Simulation summary

| compound | symmetry | system | method | result |
|---|---|---|---|---|
| orthorhombic AgInBi2 | Immm | - | PBE | density of states within about 0.2 eV of the Fermi level 0.493 states/eV per atom; mean Fermi velocity 8.574 10⁵ m/s |
| monoclinic NbPtTe4 | P2/m | - | PBE | density of states within about 0.2 eV of the Fermi level 0.647 states/eV per atom |
| tetragonal TiAlN2 | P4/mmm | - | PBE | density of states within about 0.2 eV of the Fermi level 0.256 states/eV per atom; mean Fermi velocity 6.636 10⁵ m/s |
| trigonal ordered W0.5Mo0.5N | P-3m1 | +2.4% biaxial strain in the (10-10) plane | PBE | density of states within about 0.2 eV of the Fermi level 0.500 states/eV per atom; mean Fermi velocity 6.703 10⁵ m/s; energy relative to the unstrained cell 26.43 meV/atom; mean in-plane stress, positive in tension 16.84 GPa |